Calculated properties

At the r²SCAN with HSE06 band edges level, the N_O defect in silver permanganate in P2_1/c, #14 (site 4e at 0.42 0.62 0.84, in equilibrium with the phases into which the crystal would decompose) (remark: further charges may be stable) shows a formation energy with Fermi level at valence band top (charge +2) of 3.12 eV, a formation energy with Fermi level at valence band top (charge +1) of 3.66 eV, a formation energy with Fermi level at valence band top (charge 0) of 4.68 eV and a formation energy with Fermi level at valence band top (charge -1) of 5.61 eV.
According to r²SCAN with HSE06 band edges, the Vac_O defect in Ca2Ge7O16 in P-4b2, #117 (site 8i at 0.0 0.38 0.25) (remark: further charges may be stable) has an emission width at 300 K (electron capture at charge +1) of 0.72 eV.
According to DFT-HSE06, the Zn_Ti defect in ZnTi(BO3)2 in P2_1/c, #14 (remark: further charges may be stable) has a transition level above valence band (-1/-2) of 1.25 eV and a transition level below conduction band (-1/-2) of 3.14 eV.
According to DD-RSH-CAM, C on Dy's site in Dy2O3 in Ia-3 (site 24d at 0.28 0 0.25) (remark: 4f levels left out) has a transition level above valence band (+1/-1) of 4.79 eV, a transition level below conduction band (+1/-1) of 2.12 eV, a transition level above valence band (-1/-2) of 6.31 eV, a transition level below conduction band (-1/-2) of 0.60 eV, a transition level above valence band (-2/-3) of 6.33 eV and a transition level below conduction band (-2/-3) of 0.58 eV.
At the DFT-r2SCAN level, the (010) facet of double perovskite NaLa2OsO6 (O-terminated, with O and La beneath) shows a surface energy of 1.26 J/m².
According to DFT-r2SCAN, a random alloy of Pt3In0.25Zr0.75 in Pm-3m, #221 has a formation energy of -0.97 eV per atom.
According to r²SCAN+rVV10 with HSE06 band edges, the Zr_i defect in zirconium nitride bromide in R-3m, #166 (remark: further charges may be stable) has a zero phonon line (electron capture at charge +4) of 1.48 eV, a relaxation energy (electron capture at charge +4) of 0.28 eV, a mean phonon energy (electron capture at charge +4) of 27 meV, a lower bound on the Huang Rhys factor (electron capture at charge +4) of 10.2, a classical barrier to nonradiative capture (electron capture at charge +4) of 1.31 eV and an emission peak if radiative (electron capture at charge +4) of 1.20 eV.
At the r²SCAN with HSE06 band edges level, the Ag_Mg defect in AgMg2GaS4 in I-42m, #121 shows a zero phonon line (electron capture at charge 0) of 2.13 eV, a relaxation energy (electron capture at charge 0) of 0.19 eV, an emission peak if radiative (electron capture at charge 0) of 1.94 eV and an emission width at 300 K (electron capture at charge 0) of 0.23 eV.
At the r²SCAN with HSE06 band edges level, Si on B's site in H-LaBO3 in P21/m shows an emission width at 300 K (hole capture at charge -1) of 0.78 eV.
According to r²SCAN+rVV10, the (100) facet of Zn3BeTe4 in P-43m, #215 (terminated by a half layer of Zn, with 2 Te beneath) has an outer atoms move out from slab middle (Zn) of -1.31 Å.
At the r²SCAN+rVV10 with HSE06 band edges level, the Re_W defect in W2SeS3 in Pm, #6 (site 1b at 0.49 0.5 1.0) shows a unpaired electrons (charge +1) of 0.00 and a unpaired electrons (charge 0) of 1.
According to r²SCAN+rVV10 with HSE06 band edges, As on Te's site in TiGeTe6 in C2/m (site 4i at 0.35 0 0.98, in the growth that favours it most) has a formation energy with Fermi level at valence band top (charge 0) of 0.47 eV and a formation energy with Fermi level at valence band top (charge -1) of 0.47 eV.